According to rev-vdW-DF2, an ordered monolayer of the amine C10H6F17N (R-NH2 → RNH2*, R = 1H,1H,2H,2H-perfluorodecyl) on clean Rh(111) (areal density 2.68 nm⁻², 1-molecule supercell) (remark: not checked against measurements) has a per-molecule reaction energy ΔEr (from the uncoated surface and gaseous reactant, ΔEr < 0 favorable) of -1.91 eV, a SAM formation energy per area vs the unfunctionalized surface and gas-phase precursor (favorable when negative) of -5.1 eV/nm² and a Φ_bare of 5.45 eV.
According to optB88-vdW on rev-vdW-DF2 geometries, an ordered monolayer of the carboxylic acid C13H23F3O2 (R-COOH → RCOO* + H*, R = 12,12,12-trifluorododecyl, H* on a surface anion) on bare AlN(10-10) (4.32 molecules per nm², 2 per cell) (remark: not checked against measurements) has a per-molecule reaction energy ΔEr (from the uncoated surface and gaseous reactant, ΔEr < 0 favorable) of -5.46 eV.
According to optB88-vdW on rev-vdW-DF2 geometries, an ordered monolayer of the sulfonic acid C12H26O3S (R-SO3H → RSO3* + H*, R = dodecyl, H* on a surface anion) on bare GaN(10-10) surface (areal density 3.04 nm⁻², 1-molecule supercell) (remark: not checked against measurements) has a per-molecule reaction energy ΔEr (from the uncoated surface and gaseous reactant, ΔEr < 0 favorable) of -5.24 eV.
According to r²SCAN+rVV10 on rev-vdW-DF2 geometries, an ordered monolayer of the thiol C12H23F3S (R-SH → RS* + ½ H2, R = 12,12,12-trifluorododecyl) on bare Pt(111) (3.75 molecules per nm², 1 per cell) (remark: not checked against measurements) has a per-molecule reaction energy ΔEr (from the uncoated surface and gaseous reactant, ΔEr < 0 favorable) of -2.83 eV and a Φ_bare of 5.83 eV.
According to rev-vdW-DF2, an ordered monolayer of the phosphonic acid C11H26NO3P (R-PO(OH)2 → RPO3H* + ½ H2, R = 11-aminoundecyl) on clean Ni(111) (areal density 3.85 nm⁻², 1-molecule supercell) (remark: not checked against measurements) has a per-molecule reaction energy ΔEr (from the uncoated surface and gaseous reactant, ΔEr < 0 favorable) of -2.33 eV, a SAM formation energy per area vs the unfunctionalized surface and gas-phase precursor (favorable when negative) of -9.0 eV/nm² and a Φ_bare of 5.37 eV.
At the BEEF-vdW on rev-vdW-DF2 geometries level, an ordered monolayer of the carboxylic acid C5H10O2 (R-COOH → RCOO* + H*, R = butyl, H* on a surface anion) on bare MgO(100) surface (areal density 3.25 nm⁻², 2-molecule supercell) (remark: not checked against measurements) shows a per-molecule reaction energy ΔEr (from the uncoated surface and gaseous reactant, ΔEr < 0 favorable) of -1.41 eV.
According to rev-vdW-DF2, an ordered monolayer of the phosphonic acid C12H27O3P (R-PO(OH)2 → RPO3H* + ½ H2, R = dodecyl) on clean Cu(110) (areal density 3.19 nm⁻², 2-molecule supercell) (remark: not checked against measurements; a thicker slab binds a little more weakly) has a per-molecule reaction energy ΔEr (from the uncoated surface and gaseous reactant, ΔEr < 0 favorable) of -2.69 eV and a SAM formation energy per area vs the unfunctionalized surface and gas-phase precursor (favorable when negative) of -8.6 eV/nm².
At the optB88-vdW on rev-vdW-DF2 geometries level, an ordered monolayer of the thiol C11H24OS (R-SH → RS* + H*, R = 11-hydroxyundecyl, H* on a surface anion) on bare rutile TiO2(110) (3.49 molecules per nm², 2 per cell) (remark: not checked against measurements; sensitive to the slab's thickness; protons moved, so the layer isn't quite the equation's product) shows a per-molecule reaction energy ΔEr (from the uncoated surface and gaseous reactant, ΔEr < 0 favorable) of -2.27 eV.
At the r²SCAN+rVV10 on rev-vdW-DF2 geometries level, an ordered monolayer of the alcohol C10H5F17O (R-OH → RO* + ½ H2, R = 1H,1H,2H,2H-perfluorodecyl) on clean Co(0001) (areal density 3.17 nm⁻², 1-molecule supercell) (remark: not checked against measurements) shows a per-molecule reaction energy ΔEr (from the uncoated surface and gaseous reactant, ΔEr < 0 favorable) of -1.73 eV and a Φ_bare of 5.11 eV.
According to rev-vdW-DF2, an ordered monolayer of the amine C6H7N (R-NH2 → RNH2*, R = phenyl) on bare RuAl(110) (3.19 molecules per nm², 2 per cell) (remark: not checked against measurements; r2SCAN+rVV10's magnetism here may be an artefact; a ring has leant over, and binds through its carbons) has a per-molecule reaction energy ΔEr (from the uncoated surface and gaseous reactant, ΔEr < 0 favorable) of -1.52 eV and a SAM formation energy per area vs the unfunctionalized surface and gas-phase precursor (favorable when negative) of -4.8 eV/nm².
At the BEEF-vdW on rev-vdW-DF2 geometries level, an ordered monolayer of the phosphonic acid C8H19O3P (R-PO(OH)2 → RPO3H* + H*, R = octyl, H* on a surface anion) on bare tetragonal SrTiO3(001), SrO-ended (areal density 4.95 nm⁻², 3-molecule supercell) (remark: not checked against measurements) shows a per-molecule reaction energy ΔEr (from the uncoated surface and gaseous reactant, ΔEr < 0 favorable) of -2.77 eV.
According to rev-vdW-DF2, an ordered monolayer of the phosphonic acid C6H2F5O3P (R-PO(OH)2 → RPO3H* + H*, R = pentafluorophenyl, H* on a surface anion) on bare rutile SnO2(110) (3.11 molecules per nm², 2 per cell) (remark: not checked against measurements; sensitive to the slab's thickness; protons moved, so the layer isn't quite the equation's product) has a per-molecule reaction energy ΔEr (from the uncoated surface and gaseous reactant, ΔEr < 0 favorable) of -3.49 eV and a SAM formation energy per area vs the unfunctionalized surface and gas-phase precursor (favorable when negative) of -10.9 eV/nm².